Calculations on a surface F atom (bonded to Zn; 2.4 Å below the adsorbate-free surface's top heavy atom) beside reacted SiCl4 (split into Cl3Si (on O) and Cl (on Zn)) on fluorinated wurtzite ZnO(10-10), with 11.9 F per nm² (coverage 0.75 per nm²) with PBEsol ΔSCF on r²SCAN+rVV10 geometries (remark: its lab check passed, but had no case like this; the surface is metastable, as it has a lower form; other products may be lower) yield a F 1s binding energy (referenced to the vacuum level of the adsorbate-free surface, calibrated to one measured line) of 690.68 eV. Calculations on an F atom (in F2Si; bonded to Si; one of 2 alike) of reacted SiF2 (turned into CH3F2Si (with CH3 from the slab, on Si)) on α-cristobalite SiO2 (101) with a trimethylsiloxy grafting density of 2.4 nm⁻² and a surface OH density of 2.4 nm⁻² (adsorbate coverage of 0.61 per nm²) with HSE06 ΔSCF on r²SCAN+rVV10 geometries (remark: its lab check passed, but had no case like this; one of several forms of this termination; other products may be lower) yield a F 1s binding energy (referenced to the vacuum level of the adsorbate-free surface, calibrated to one measured line) of 691.27 eV. With r²SCAN ΔSCF on r²SCAN+rVV10 geometries, we obtain for a surface F atom (bonded to Hf; 0.5 Å below the adsorbate-free surface's top heavy atom) beside intact adsorbed ZnEt2 on fluorinated monoclinic HfO2(-111), with 18.3 F per nm² (coverage 0.76 per nm²) (remark: its lab check passed, but had no case like this; the surface is metastable, as it has a lower form; a bond of the surface opens) a F 1s binding energy (referenced to the vacuum level of the adsorbate-free surface, calibrated to one measured line) of 691.10 eV. With PBEsol ΔSCF on r²SCAN+rVV10 geometries, we obtain for an F atom (in F5W; bonded to W; accepting 2 H bonds from N; one of 4 alike) of reacted WF6 (split into F5H2NW (with NH2 from the slab, on N) and F (on Al)) on AlN(10-10) with one NH2 adsorbed at each top-layer Al site and one H at each top-layer N site (adsorbate coverage of 1.08 per nm²) (remark: its lab check passed, but had no case like this; other products may be lower) a F 1s binding energy (referenced to the vacuum level of the adsorbate-free surface, calibrated to one measured line) of 689.17 eV. Calculations on an F atom (bonded to Ti, and to Ru of the surface; one of 2 alike) of intact adsorbed TiF4 on Ru(0001), with a quarter layer of O in hcp hollows (2×2) (coverage 0.99 per nm²) with PBEsol ΔSCF on r²SCAN+rVV10 geometries (remark: its lab check passed, but had no case like this; a bond of the surface opens) yield a F 1s core-level binding energy (CLBE, Fermi-level reference, aligned to one measured peak) of 683.78 eV. With HSE06 ΔSCF, we obtain for an added F atom (bonded to 1 Si at 1.60 Å; 0.5 Å into the amorphous SiO2 from the interface) at a Si dangling bond (backed by three Si, a centre of the Pb family) with added F (charge 0; 0.1 Å into the Si0.75Ge0.25 from the interface) in a stack of SiO2/Si0.75Ge0.25(110) strained to Si (remark: atoms' shifts narrowly missed their lab check; one small model of the interface) a F 1s BE referenced to the Si0.75Ge0.25 VBM (calibrated to a single experimental peak) of 684.72 eV. Calculations on an added F atom (bonded to 2 Ga at 1.93 to 1.99 Å with an angle of 102°; 2.2 Å into the amorphous InGa3Zn2O8 from the interface) at an O vacancy with added 2 F (charge 0; 2.4 Å into the amorphous InGa3Zn2O8 from the interface) in a stack of amorphous InGa3Zn2O8 with an amorphous HfO2 overlayer with r²SCAN ΔSCF on HSE06 geometries (remark: atoms' shifts narrowly missed their lab check; one small model of the interface) yield a F 1s photoelectron binding energy Eb (from the a-InGa3Zn2O8 valence-band top, scale anchored to one experimental line) of 683.22 eV. Calculations on an F atom (bonded to Al of the surface) of intact adsorbed SF4 on clean α-Al2O3(0001) (adsorbate coverage of 0.73 per nm²) with PBEsol ΔSCF on r²SCAN+rVV10 geometries (remark: its lab check passed, but had no case like this; partly dissociated, with a bond stretched by over 18%; at best metastable, as a reacted form is lower; less sure, as electrons probably drifted into a level that the hole pulls down) yield a F 1s binding energy (referenced to the vacuum level of the adsorbate-free surface, calibrated to one measured line) of 690.83 eV. With r²SCAN ΔSCF on r²SCAN+rVV10 geometries, we obtain for an F atom (in F3Si; bonded to Si, and to Ta of the surface; one of 2 alike) of reacted SiF4 (split into F3Si (on Ta) and F (on Ta)) on clean Ta(110) (adsorbate coverage of 0.81 per nm²) (remark: its lab check passed, but had no case like this; other products may be lower) a F 1s core-level binding energy (CLBE, Fermi-level reference, aligned to one measured peak) of 685.87 eV. Calculations on an F atom (bonded to Ti of the surface) of reacted CF (split into C (on Si and Ti) and F (on Ti)) on bare C54-phase TiSi2(001) (adsorbate coverage of 0.64 per nm²) with RPBE ΔSCF on r²SCAN+rVV10 geometries (remark: its lab check passed, but had no case like this; the thin slab distorts; the surface is metastable, as it has a lower form; other products may be lower) yield a F 1s core-level binding energy (CLBE, Fermi-level reference, aligned to one measured peak) of 683.70 eV. Calculations on an added F atom (bonded to 2 Al at 1.89 to 1.90 Å and 1 In at 2.40 Å; 0.7 Å into the amorphous Al2O3 from the interface) at an O vacancy with added 2 F (charge 0; 0.5 Å into the amorphous Al2O3 from the interface) in a stack of amorphous Al2O3 on amorphous InGaZnO4 with HSE06 ΔSCF (remark: atoms' shifts narrowly missed their lab check; one small model of the interface; includes a wider rearrangement of the stack; atoms move off their sites) yield a core-level F 1s binding energy (on a scale that puts the mean O 1s line of the amorphous Al2O3 at 531 eV, calibrated to one measured line of each element) of 686.13 eV. With r²SCAN ΔSCF on r²SCAN+rVV10 geometries, we obtain for an F atom (in F5W; bonded to W; F-W 1.89 Å) of the adsorbed product of the step WF6 → WF5* + F* on clean Rh(111) (adsorbate coverage of 1.01 per nm²) (remark: its lab check passed, but had no case like this; the product may have lower forms; a charge-transfer final state, so the main line may lie higher) a F 1s core-level binding energy (CLBE, Fermi-level reference, aligned to one measured peak) of 683.26 eV. With HSE06 ΔSCF on r²SCAN+rVV10 geometries, we obtain for an F atom (bonded to Hf; one of 2 alike) of intact adsorbed HfF4 on hydroxylated (-111) face of monoclinic-phase ZrO2 bearing 4.5 bridging OH groups per square nanometer (adsorbate coverage of 0.75 per nm²) (remark: its lab check passed, but had no case like this; a bond of the surface opens) a F 1s binding energy (referenced to the vacuum level of the adsorbate-free surface, calibrated to one measured line) of 689.52 eV. With r²SCAN ΔSCF on r²SCAN+rVV10 geometries, we obtain for an F atom (bonded to Ti of the surface) of intact adsorbed ClF3 on (001)-oriented anatase TiO2 after surface hydroxylation (4.7 × 10¹⁴ terminal OH groups/cm²) (adsorbate coverage of 0.78 per nm²) (remark: its lab check passed, but had no case like this; the real surface's full reconstruction is left out; partly dissociated, with a bond stretched by over 18%) a F 1s binding energy (referenced to the vacuum level of the adsorbate-free surface, calibrated to one measured line) of 689.79 eV. With r²SCAN ΔSCF on r²SCAN+rVV10 geometries, we obtain for an F atom (in F5W; bonded to W) of the adsorbed product of the step O-H* + WF6 → O-WF5* + HF on 4H-SiC(0001) surface with one OH bonded to each topmost Si atom (adsorbate coverage of 1.02 per nm²) (remark: its lab check passed, but had no case like this; an idealized termination; the product may have lower forms; less sure, as electrons probably drifted into a level that the hole pulls down) a F 1s binding energy (referenced to the vacuum level of the adsorbate-free surface, calibrated to one measured line) of 689.99 eV. Calculations on an added F atom (bonded to 1 Ge at 1.78 Å; 0.9 Å into the amorphous HfO2 from the interface) at a Ge dangling bond (backed by three Ge) with added F (charge 0; 0.1 Å into the amorphous HfO2 from the interface) in a stack of HfO2 layer on the (001) surface of germanium with HSE06 ΔSCF (remark: atoms' shifts narrowly missed their lab check; one small model of the interface; includes a wider rearrangement of the stack; atoms move off their sites) yield a F 1s BE (vs. Ge VBM, calibrated to one measured peak) of 683.18 eV. Calculations on an F atom (bonded to Si of the surface; one of 2 alike) of reacted CHF3 (split into CHF (on N) and 2 × F (on Si)) on clean (0001) surface of β-Si3N4 (adsorbate coverage of 0.67 per nm²) with PBEsol ΔSCF on r²SCAN+rVV10 geometries (remark: its lab check passed, but had no case like this; the surface is metastable, as it has a lower form; other products may be lower) yield a F 1s binding energy (referenced to the vacuum level of the adsorbate-free surface, calibrated to one measured line) of 691.37 eV. With r²SCAN ΔSCF on r²SCAN+rVV10 geometries, we obtain for an F atom (bonded to Si) of intact adsorbed SiF2 on clean Mo(110) (adsorbate coverage of 0.89 per nm²) (remark: its lab check passed, but had no case like this) a F 1s core-level binding energy (CLBE, Fermi-level reference, aligned to one measured peak) of 685.41 eV. With HSE06 ΔSCF on r²SCAN+rVV10 geometries, we obtain for an F atom (in FXe; bonded to Xe) of reacted XeF2 (split into FXe (on O) and F (on In)) on bare (111) surface of cubic bixbyite In2O3 (adsorbate coverage of 0.56 per nm²) (remark: its lab check passed, but had no case like this; other products may be lower; less sure, as electrons probably drifted into a level that the hole pulls down; a charge-transfer final state, so the main line may lie higher) a F 1s binding energy (referenced to the vacuum level of the adsorbate-free surface, calibrated to one measured line) of 688.69 eV. Calculations on an F atom (in F2HN, which has no bond to the surface; bonded to N; one of 2 alike) of reacted NF3 (split into F2HN (with H from the slab, with no bond to the surface) and F (on Si)) on Si(110):H with a single H on every topmost Si atom (adsorbate coverage of 0.80 per nm²) with PBEsol ΔSCF on r²SCAN+rVV10 geometries (remark: other products may be lower; less sure, as electrons probably drifted into a level that the hole pulls down) yield a F 1s binding energy (referenced to the vacuum level of the adsorbate-free surface, calibrated to one measured line) of 692.22 eV. With r²SCAN ΔSCF on HSE06 geometries, we obtain for an added F atom (bonded to 2 Zn at 2.07 to 2.13 Å with an angle of 142°; 4.1 Å into the amorphous InGaZnO4 from the interface) at C on O's site with added F (charge +5; 4.4 Å into the amorphous InGaZnO4 from the interface) in a stack of amorphous SiO2 on amorphous InGaZnO4 (model 2) (remark: atoms' shifts narrowly missed their lab check; one small model of the interface; includes a wider rearrangement of the stack; an unsure alignment; atoms move off their sites) a F 1s photoelectron binding energy Eb (from the a-InGaZnO4 valence-band top, scale anchored to one experimental line) of 683.32 eV. Calculations on an F atom (in F6Mo; bonded to Mo; accepting an H bond from O; one of 4 alike) of reacted MoF6 (turned into F6MoO (with O from the slab, on Ga)) on GaN(0001) with its top Ga layer fully capped by OH and H2O in a 3:1 ratio (adsorbate coverage of 0.95 per nm²) with HSE06 ΔSCF on r²SCAN+rVV10 geometries (remark: its lab check passed, but had no case like this; the slab has an unscreened polarization field; the surface is metastable, as it has a lower form; the slab's own field lowers the top's lines by roughly 0.2 eV against the substrate's; other products may be lower) yield a F 1s binding energy (referenced to the vacuum level of the adsorbate-free surface, calibrated to one measured line) of 689.88 eV.